H2O2 on an amorphous SiO2 surface with an Si-CH3 density of 4.1 nm⁻², non-dissociative adsorption, θ = 0.69 nm⁻²; r²SCAN+rVV10 (remark: one small patch, and a learned potential made the glass; at best metastable, as a reacted form is lower in r2SCAN+rVV10); substrate deformation energy E_def,sub 0.06 eV; adsorbate deformation energy 0.03 eV; interaction energy between the deformed adsorbate and the deformed surface -0.66 eV; nonlocal dispersion component of E_ads -0.21 eV; ΔE_ZPE on adsorption 0.07 eV; highest harmonic vibrational frequency of the adsorbate 3650 1/cm